Computed values

According to vdW-DF-C09, Ba4Nb2O9 [P63/m] (remark: doubtful: it includes the strain energy of another functional's geometry) has an enthalpy of formation of -3.2 eV/atom.
At the PBEsol level, Cl6 Co1 K1 Y1 [#149] shows an a-axis lattice constant of 6.496 Å, a unit-cell edge length c of 6.902 Å, a calculated density of 2.631 g/cm^3 and an avg. NN distance rNN of 2.514 Å.
At the BEEF-vdW level, Ca1 Fe5 [#191] shows an atomic volume of 15 Å³/atom.
According to r2SCAN+D3(BJ), S8 Ta5 [#12] (+0.8% isotropic strain within the (100) plane) has an atomic volume of 18 Å³/atom.
According to PBEsol, Ni1 Pd1 Si1 Y2 [#44] has a near-Fermi-level density of states (DOS, window half-width ≈ 0.2 eV) of 0.730 states/eV per atom.
According to SevenNet-l3i5 (machine-learned potential), Al2 Co1 O8 S1 [#65] has a VRH shear modulus G of 98.43 GPa, a Hill-averaged Young's modulus of 244.8 GPa, a Poisson's ratio (Voigt–Reuss–Hill average) of 0.244, an isotropic aggregate VP of 8.268 km/s, a polycrystalline transverse sound velocity of 4.813 km/s and a θD from the mean sound velocity of 767.4 K.
According to PBEsol, Cr1 Ga1 In1 O6 Sc1 [#146] has an atomic volume of 11 Å³/atom.
According to r2SCAN, Cs2InCl5 [P4/mmm] (+0.5% uniaxial strain along [100]) (remark: doubtful) has a hole eff. mass (directional harmonic avg.) of 1.799 m₀.
According to TM, Fe5 Pt4 [#139] (spin polarization neglected) has a near-Fermi-level density of states (DOS, window half-width ≈ 0.4 eV) of 1.556 states/eV per atom.
According to optB88-vdW, ordered TaTe1.75S0.25 [#6] (+3% isotropic strain within the (001) plane) has a near-Fermi-level density of states (DOS, window half-width ≈ 0.4 eV) of 0.566 states/eV per atom.
At the r2SCAN level, Ge2 Ir7 Si2 [#156] shows an enthalpy of formation of -0.1 eV/atom.
According to LDA, Mo1 Te8 V1 W2 [#156] (remark: doubtful: it includes the strain energy of another functional's geometry) has an enthalpy of formation of -0.1 eV/atom.
According to BEEF-vdW, Au1 Cu2 Fr1 S2 [#12] has a hole eff. mass (directional harmonic avg.) of 0.825 m₀.
According to PBEsol, Ag1 Sc1 Se2 [#12] has a compression modulus of 53 GPa.
At the r2SCAN level, Co3 Fe2 Ga1 [#164] (+2% isotropic strain within the (0001) plane) shows a theoretical energy band gap of 0.0 eV.
At the r2SCAN level, Ca1 I6 K2 Pb1 [#225] (in the K2CaPbBr6 lattice) shows a theoretical energy band gap of 3.5 eV.